Simulation summary

r²SCAN+U predicts that AgMn<sub>6</sub>(P<sub>3</sub>O<sub>10</sub>)(P<sub>2</sub>O<sub>7</sub>)<sub>2</sub> (space group P2<sub>1</sub>/m, monoclinic) has an effective DOS N<sub>v</sub> (T = 300 K) of 5.6e+19 cm⁻³, an E(VB) − E(VB−1) in the spin channel of the valence-band maximum of 0.11 eV and an absolute energy difference between the majority- and minority-spin VBMs of 0.14 eV.
r²SCAN predicts that Ag<sub>2</sub>Cu<sub>3</sub>F<sub>8</sub> (space group C2/m, monoclinic) has an effective DOS N<sub>v</sub> (T = 300 K) of 1.1e+20 cm⁻³, an E(VB) − E(VB−1) in the spin channel of the valence-band maximum of 0.03 eV and an absolute energy difference between the majority- and minority-spin VBMs of 0.30 eV.
r²SCAN+U gives Mn6TiO12 (space group P-1) an effective DOS N<sub>v</sub> (T = 300 K) of 2.1e+20 cm⁻³, an E(VB) − E(VB−1) in the spin channel of the valence-band maximum of 0.10 eV and an absolute energy difference between the majority- and minority-spin VBMs of 0.96 eV.
r²SCAN+U gives Y<sub>3</sub>WO<sub>7</sub> (space group C222<sub>1</sub>, orthorhombic) an effective DOS N<sub>v</sub> (T = 300 K) of 1.6e+20 cm⁻³, an E(VB) − E(VB−1) in the spin channel of the valence-band maximum of 0.19 eV and an absolute energy difference between the majority- and minority-spin VBMs of 1.59 eV.
r²SCAN+rVV10 predicts that C<sub>6</sub>H<sub>14</sub>CuN<sub>4</sub>O<sub>12</sub> (space group P-1, triclinic) has an effective DOS N<sub>v</sub> (T = 300 K) of 1.6e+21 cm⁻³, an E(VB) − E(VB−1) in the spin channel of the valence-band maximum of 0.86 eV and an absolute energy difference between the majority- and minority-spin VBMs of 0.39 eV.
r²SCAN+U+rVV10 gives InV(BF<sub>4</sub>)F<sub>2</sub> (space group P1, triclinic) an effective DOS N<sub>v</sub> (T = 300 K) of 3.1e+21 cm⁻³, an E(VB) − E(VB−1) in the spin channel of the valence-band maximum of 0.17 eV and an absolute energy difference between the majority- and minority-spin VBMs of 1.23 eV.
r²SCAN+U gives Fe<sub>9</sub>Ti<sub>7</sub>O<sub>24</sub> (space group P1, triclinic) an effective DOS N<sub>v</sub> (T = 300 K) of 6.8e+20 cm⁻³, an E(VB) − E(VB−1) in the spin channel of the valence-band maximum of 0.02 eV and an absolute energy difference between the majority- and minority-spin VBMs of 1.09 eV.
r²SCAN predicts that KEuCr<sub>2</sub>O<sub>8</sub> (space group C2/m, monoclinic) has an effective DOS N<sub>v</sub> (T = 300 K) of 4.5e+20 cm⁻³, an E(VB) − E(VB−1) in the spin channel of the valence-band maximum of 0.01 eV and an absolute energy difference between the majority- and minority-spin VBMs of 0.38 eV.